First-principles data

* orthorhombic GaAlSb2 (space group Pmc2_1), Si substituting for Al (Si_Al), on 1 of 8 sublattice sites: PBE+D3 calculated widest gap near the Fermi level 0.273 eV, calculated gap between filled and empty levels 0.000 eV